Computed values

DFT-r2SCAN gives ScMo5 (space group Cmmm) a hyperbolic bandwidth of 0.00 eV and an average interband ε₂ between 800 and 2500 nm of 52.

DFT-r2SCAN gives Mg3Pt12In (space group P4/mmm) a hyperbolic bandwidth of 0.00 eV and an average interband ε₂ between 800 and 2500 nm of 36.